DFT results

organosilicate glass (SiCOH) with CH2 as a quarter of its bridges (modelled as Si32C16O48H32), reaction Si-O + H2 → Si-H + H-O of one molecule with one Si-O bond, at one 1.62 Å bond picked for a low product, with the attacked Si bonded to 4 O, and the leaving O to 2 Si at an angle of 162° to the bond / PBE0-D3(BJ) on r2SCAN+rVV10 geometries (remark: not checked against measurements; the glass is a bond-switching model) / energy of the molecule beside the bond before it reacts (relative to the free gas and the empty glass): -0.10 eV
organosilicate glass (SiCOH) with two methyl groups to three Si (modelled as Si27C18O45H54), reaction Si-O + H2O → Si-OH + H-O of one molecule with one Si-O bond, at one 1.61 Å bond picked for a low transition state, with the attacked Si bonded to 4 O, and the leaving O to 2 Si at an angle of 133° to the bond / PBE0-D3(BJ) on r2SCAN+rVV10 geometries (remark: not checked against measurements; the glass is a bond-switching model) / energy of the molecule beside the bond before it reacts (relative to the free gas and the empty glass): -0.11 eV
non-crystalline SiOCN with 11 atom % H (represented by Si40O40N18C10H14), reaction Si-C + H2O → Si-OH + H-C of one molecule with one Si-C bond, attack on Si bonded to 3 O and 1 C, cleaving one 1.98 Å bond to C that carries 2 H and 2 Si, at 101°, 102° and 140° to that bond, site chosen for low TS energy / PBE0-D3(BJ) on r2SCAN+rVV10 geometries (remark: not checked against measurements; the glass is a bond-switching model) / energy of the molecule beside the bond before it reacts (relative to the free gas and the empty glass): 0.17 eV
amorphous phase of SiO2, reaction Si-O + HCl → Si-Cl + H-O of one molecule with one Si-O bond, for one representative 1.62 Å Si–O bond, attacked Si coordinated by 4 O, leaving O by 2 Si, Si–O–Si angle 142° / r2SCAN+rVV10 (remark: not checked against measurements; a learned potential made the glass) / energy of the molecule beside the bond before it reacts (relative to the free gas and the empty glass): -0.37 eV
amorphous SiC:H dielectric whose H atomic fraction is 42% (represented by Si40C44H60), reaction Si-Si + NH3 → Si-NH2 + H-Si of one molecule with one Si-Si bond, at one 2.47 Å bond selected for low transition-state energy, attacked Si coordinated by 3 C and 1 Si, leaving Si by 3 C and 1 Si, its other bonds at 101°, 110° and 119° to the breaking bond / PBE0-D3(BJ) on r2SCAN+rVV10 geometries (remark: not checked against measurements; the glass is a bond-switching model) / energy of the molecule beside the bond before it reacts (relative to the free gas and the empty glass): 0.64 eV
hydrogenated amorphous silicon carbonitride (a-SiCN:H, 39 at.% H, Si36N22C28H54 cell), reaction Si-C + H2 → Si-H + H-C of one molecule with one Si-C bond, attack on Si bonded to 2 N and 2 C, cleaving one 1.95 Å bond to C that carries 1 H and 3 Si, at 85°, 108° and 122° to that bond, site chosen for low TS energy / r2SCAN+rVV10 (remark: not checked against measurements; the glass is a bond-switching model) / energy of the molecule beside the bond before it reacts (relative to the free gas and the empty glass): -0.14 eV
borophosphosilicate glass with three B and two P to 14 Si (modelled as Si28B6P4O75), reaction P=O + HF → P(F)-OH of one molecule with one P=O bond, at one 1.45 Å bond picked as typical, with the attacked P bonded to O at 1.45, O at 1.57, O at 1.57 and O at 1.58 Å, and the double bond's O to P at 1.45 Å, the 2nd of 2 such / r2SCAN on r2SCAN+rVV10 geometries (remark: not checked against measurements; the glass is a bond-switching model) / energy of the molecule beside the bond before it reacts (relative to the free gas and the empty glass): -0.75 eV
silicon-rich hydrogenated amorphous silicon nitride (SiN:H) with 13% H (modelled as Si52N56H16), reaction Si-Si + H2O → Si-OH + H-Si of one molecule with one Si-Si bond, at one 2.37 Å bond picked for a low product, with the attacked Si bonded to 3 N and 1 Si, and the leaving Si to 3 N and 1 Si at angles of 98°, 98° and 117° to the bond / r2SCAN+rVV10 (remark: not checked against measurements; the glass is a bond-switching model) / energy of the molecule beside the bond before it reacts (relative to the free gas and the empty glass): 0.43 eV
amorphous phase of Hf2Si2O5N2, reaction Hf-N + NH3 → Hf-NH2 + H-N of one molecule with one Hf-N bond, at one 2.01 Å bond picked for a low transition state and for a low product, with the attacked Hf bonded to 4 O and 2 N, and the leaving N to 2 Si and 1 Hf at angles of 121° and 138° to the bond / rev-vdW-DF2 on r2SCAN+rVV10 geometries (remark: not checked against measurements; a learned potential made the glass; other bonds change too; the search is unsure in glasses with a metal) / energy of the molecule beside the bond before it reacts (relative to the free gas and the empty glass): -1.25 eV
OH-containing amorphous SiO2 (OH/Si molar ratio 1/6, cell composition Si36O75H6), reaction Si-O + H2O → Si-OH + H-O of one molecule with one Si-O bond, one scissile bond of 1.63 Å selected for a low-lying transition state, with 4 O around the target Si and 2 Si around the leaving O, whose other bond is at 138° to it / r2SCAN+rVV10 (remark: not checked against measurements; the glass is a bond-switching model) / energy of the molecule beside the bond before it reacts (relative to the free gas and the empty glass): -0.43 eV
amorphous phase of Ta2O5, reaction Ta-O + HF → Ta-F + H-O of one molecule with one Ta-O bond, one scissile bond of 2.06 Å selected for a low-lying transition state, with 5 O around the target Ta and 2 Ta around the leaving O, whose other bond is at 139° to it / rev-vdW-DF2 on r2SCAN+rVV10 geometries (remark: not checked against measurements; a learned potential made the glass; other bonds change too; the search is unsure in glasses with a metal) / energy of the molecule beside the bond before it reacts (relative to the free gas and the empty glass): -0.28 eV
hydrogenated amorphous silicon nitride (a-SiN:H, 20 at.% H, Si44N62H26 supercell), reaction Si-H + HBr → Si-Br + H2 of one molecule with one Si-H bond, one representative scissile bond of 1.48 Å, first coordination shells: 1 H and 3 N around the attacked Si, 1 Si around the leaving H / rev-vdW-DF2 on r2SCAN+rVV10 geometries (remark: not checked against measurements; the glass is a bond-switching model) / energy of the molecule beside the bond before it reacts (relative to the free gas and the empty glass): 0.44 eV
OSG (SiCOH) with one methyl group per three Si atoms (modeled as Si30C10O55H30), reaction Si-O + NH3 → Si-NH2 + H-O of one molecule with one Si-O bond, attack at Si bearing 3 O and 1 C, leaving O attached to 2 Si with a bond angle of 151°, at one 1.63 Å bond selected for a low-energy product / PBE0-D3(BJ) on r2SCAN+rVV10 geometries (remark: not checked against measurements; the glass is a bond-switching model) / energy of the molecule beside the bond before it reacts (relative to the free gas and the empty glass): -0.20 eV
amorphous Si30B8O72 (borosilicate glass, 4 B : 15 Si), reaction Si-O + HF → Si-F + H-O of one molecule with one Si-O bond, one scissile bond of 1.63 Å selected for a low-lying transition state, with 4 O around the target Si and 2 Si around the leaving O, whose other bond is at 133° to it / r2SCAN+rVV10 (remark: not checked against measurements; the glass is a bond-switching model) / energy of the molecule beside the bond before it reacts (relative to the free gas and the empty glass): -0.56 eV
amorphous SiBCN with 8% H (modelled as Si28B24N54C8H10), reaction B-N + NH3 → B-NH2 + H-N of one molecule with one B-N bond, at one 1.51 Å bond picked for a low product, with the attacked B bonded to 3 N, and the leaving N to 1 B and 2 Si at angles of 96° and 105° to the bond / rev-vdW-DF2 on r2SCAN+rVV10 geometries (remark: not checked against measurements; the glass is a bond-switching model; this glass's gap and easiest reactions may be those of defects) / energy of the molecule beside the bond before it reacts (relative to the free gas and the empty glass): -0.63 eV